Calculated properties

1. C12H13FO4 (P21): r2SCAN+rVV10 hole effective mass along [010] 3.3 m_e
2. Na3Eu3AlP4 (P63mc): r2SCAN mean Bader effective charge Q_B of Na 0.81 e, mean Bader effective charge Q_B of Eu 1.32 e, mean Bader effective charge Q_B of Al 2.06 e, mean Bader effective charge Q_B of P -2.11 e
3. CdMoO2(PO4) (P21/c): r2SCAN+U principal component of the electric field gradient at the phosphorus site 1.55 ×10²¹ V/m², asymmetry parameter η of the P EFG tensor 0.57
4. PtTiF6 (C2/m): r2SCAN+rVV10 shear modulus μ 15.7 GPa, modulus of elasticity 41.3 GPa, transverse contraction ratio 0.32, density 5.55 g/cm3, B 31.4 GPa, Ranganathan–Ostoja-Starzewski anisotropy index 5.2